Simulation summary

transition-state theory on rev-vdW-DF2//r²SCAN+rVV10 predicts that the reaction O-H* + SiMe3(NC4H8) → O-SiMe2(NC4H8)* + CH4 (first ligand exchange) on α-cristobalite SiO2(101) with 4.9 single Si-OH groups per nm² (1.63 nm² simulation cell) (remark: r2SCAN+rVV10 missed its lab check on barriers) has a log₁₀ of the first-order rate constant for reaction from the adsorbed state, in s⁻¹, at 100 °C of -12.2, a log₁₀ of the first-order rate constant for reaction from the adsorbed state, in s⁻¹, at 200 °C of -7.2, a log₁₀ of the first-order rate constant for reaction from the adsorbed state, in s⁻¹, at 300 °C of -3.9 and a log₁₀ of the first-order rate constant for reaction from the adsorbed state, in s⁻¹, at 400 °C of -1.6. transition-state theory on rev-vdW-DF2//r²SCAN+rVV10 predicts that the reaction CH3* + H* → CH4(g) (recombinative desorption) at the two atoms of one dimer (Ge-CH3 and Ge-H) on otherwise Cl-terminated Si(001)-(2×1) (computational cell spanning 2.36 nm^2) (remark: r2SCAN+rVV10 missed its lab check on barriers) has a log₁₀(k/s⁻¹) for barrier crossing at 400 °C of -2.3, a log₁₀(k/s⁻¹) for barrier crossing at 600 °C of 1.4, a log₁₀(k/s⁻¹) for barrier crossing at 800 °C of 3.7 and a log₁₀(k/s⁻¹) for barrier crossing at 1000 °C of 5.3. transition-state theory on r²SCAN+rVV10 gives the reaction O-AlMe2* + H2O → O-AlMe(OH)* + CH4 (co-reactant's ligand exchange; following O-H* + AlMe3 → O-AlMe2* + CH4; the grafted Al is bonded to one O and one OH of the surface) on hydroxylated α-Al2O3(0001) with 15.3 bridging OH/nm² (1.37 nm² simulation cell) (remark: this method missed its lab check on barriers) a log₁₀ of the first-order rate constant for reaction from the adsorbed state, in s⁻¹, at 300 °C of 7.9 and a log₁₀ of the first-order rate constant for reaction from the adsorbed state, in s⁻¹, at 400 °C of 8.5. transition-state theory on HSE06-D3(BJ)//r²SCAN+rVV10 with a CCSD(T) cluster correction gives the reaction H* + H* → H2(g) (recombinative desorption) at neighbouring atoms of two dimers in one row (Si-H and C-H) on H-terminated Si(001)-(2×1) (2.36 nm² simulation cell) (remark: r2SCAN+rVV10 missed its lab check on barriers) a log10 of the rate constant in s⁻¹ at 400 °C of -10.5, a log10 of the rate constant in s⁻¹ at 600 °C of -5.0, a log10 of the rate constant in s⁻¹ at 800 °C of -1.5 and a log10 of the rate constant in s⁻¹ at 1000 °C of 1.0.